TM predicts that CeAsSb (space group P4/nmm, No. 129) has a formation energy from the elements of -1.0 eV per atom.

QSGW gives Rb2ZnHgF6 (space group Fm-3m) a computed electronic band gap of 6.7 eV.

r2SCAN meta-GGA predicts that Sr4CrFeO6 (space group C2/m, No. 12) has a magnetic moment of 0.0 Bohr magnetons per atom.

PET-OMat-S (machine-learned potential) gives W2RuPt (space group P4/mmm) a bulk modulus B of 291 GPa.

mBJ gives rosiaite-type lead metaantimonate a computed min. direct gap of 3.505 eV.

HSE06+BSE gives zircon-type lanthanum vanadate (ε_[100] = +1%, uniaxial) (remark: doubtful) a binding energy of the first direct exciton of 1.099 eV, an optical gap (lowest bright exciton) of 3.939 eV and an index of refraction n at a wavelength of 589 nm accounting for electron-hole attraction of 2.109.

PBEsol+DMFT gives MnPt4Ni3 (space group I4/mmm, No. 139) a max. long-lived d moment (PM state) of 3.678 μB and a largest instantaneous d-electron local moment of 3.834 μB.

LAK gives Pt3Al (space group Pm-3m, No. 221) a density of states within about 0.2 eV of the Fermi energy of 0.683 states/eV per atom and a Fermi-surface average of vF of 3.892 10⁵ m/s.

optB86b-vdW gives Cs2MnI6 (space group Fm-3m, No. 225) a highest spin magnetic moment among all atomic sites of 3.270 μB.

GLLB-SC predicts that HfSnS2Se2 (space group P-3m1) has a conduction-band effective mass of 0.49 mₑ.

PET-OMat-S (machine-learned potential) predicts that Ni4CuAgIn6 (space group P2/m, No. 10) has a G_VRH of 37.40 GPa, an E_VRH of 98.50 GPa, a ν_VRH of 0.317, a longitudinal wave speed cL in a polycrystal of 4.147 km/s, a shear sound speed (polycrystalline) of 2.147 km/s and a Debye temperature from elastic constants of 269.7 K.

DFT (PBEsol) gives Sr2LuBiO6 (space group C2/m, No. 12) (+1.6% (010) biaxial strain, out-of-plane dimension fixed) an energy difference ΔE with respect to the unstrained lattice of 6.688 meV atom⁻¹ and an average in-plane stress (σxx + σyy)/2 (tensile > 0) of 4.802 GPa.

PBEsol+DMFT gives CrFePt2 (space group Pmma, No. 51) a computed electronic band gap of 0.0 eV.

PET-OMat-S (machine-learned potential) gives CdIrNiGa (space group F-43m, No. 216) (remark: without LO-TO splitting) a highest-frequency Γ mode without LO–TO splitting of 193 cm^-1.

rSCAN predicts that Cu2HfSSe2 (space group C2/m, No. 12) has a computed min. direct gap of 0.901 eV.

rev-vdW-DF2 gives Pt2TaTe6 (space group C2/m, No. 12) a density of states within about 0.2 eV of the Fermi energy of 0.673 states/eV per atom.

HSE06 hybrid DFT predicts that BaLi4Sb2 (space group R-3m, No. 166) has a computed min. direct gap of 1.734 eV.

DD-r2SCANH gives SiCl4 (space group I-43m) (at 1.5 GPa) a photon energy at which the absorption coefficient reaches 10 μm⁻¹ of 10.15 eV, an extinction coefficient k at 589 nm of 0.000 and an extinction coefficient k at 193 nm of 0.000.

r2SCAN meta-GGA predicts that In6GaN7 (space group R3, No. 146) (ε_[1-100] = -1.2%, uniaxial) (remark: doubtful: the gap is so narrow that the bands may be crossed or inverted) has a computed min. direct gap of 0.064 eV.

r2SCAN meta-GGA gives davemaoite (calcium metasilicate) (space group Pm-3m, No. 221) a conduction-band effective mass of 0.38 mₑ.

r2SCAN meta-GGA predicts that Mg2BeCd2HgTe6 (space group Pm, No. 6) has a conduction-band effective mass of 0.15 mₑ.

HSE06 hybrid DFT predicts that GaAl2As3 (space group P3m1, No. 156) (+3.6% (0001) biaxial strain, out-of-plane dimension fixed) has a mean distance to the closest neighbouring atom of 2.485 Å, a minimum first-shell distance around Al of 2.481 Å and a longest Al–neighbour distance in the first coordination sphere of 2.527 Å.

rVV10 gives VPd3 (space group P63/mmc) a C13 of 117.6 GPa, a C33 of 309.2 GPa, a C44 of 41.62 GPa, a highest spin magnetic moment among all atomic sites of 1.064 μB, an E_MAE (easy axis > 0) of -0.083 meV atom⁻¹ and a Ku of -0.884 MJ/m³.

DFT (PBEsol) predicts that Mn4Co5 (space group I4/mmm, No. 139) has a formation energy from the elements of 0.1 eV per atom.

HSE06 hybrid DFT predicts that RuCoCuAl (space group P4mm, No. 99) ([001]–[110] shear strain: +2.25%) (remark: doubtful: the run may have ended in a false, metastable or unconverged electronic or spin state) has a magnetic moment of 0.6 Bohr magnetons per atom.

MACE-MPA-0 (machine-learned potential) predicts that Na2CdPbO4 (space group P2/m, No. 10) has a wavenumber of the lowest-lying optical phonon at the Brillouin zone centre (negative if imaginary) of 60.57 cm^-1.

DFT (PBEsol) gives YbYO4 (space group Cm, No. 8) a ⟨dNN⟩ (Yb site, 7-fold coordination) of 2.270 Å.

DFT (PBEsol) predicts that W3MoN4 (space group Pmm2, No. 25) has a computed electronic band gap of 0.0 eV.

rev-vdW-DF2 predicts that Sc2S2Te (space group Immm, No. 71) has a shear sound speed (polycrystalline) of 2.953 km/s and a Debye temperature from elastic constants of 335.1 K.

DFT (PBEsol) predicts that Rh3Co13 (space group Cmm2, No. 35) ((010) biaxial strain, ε = +2%) has a magnetic moment of 1.4 Bohr magnetons per atom.

r2SCAN+SOC predicts that hexagonal ditantalum nitride (space group P-31m, No. 162) (ε_[1-100] = -1.2%, uniaxial) has an atomic volume of 13 Å³/atom.

r2SCAN meta-GGA predicts that Au2GaSb2 (space group Cmc21) has a computed electronic band gap of 0.0 eV.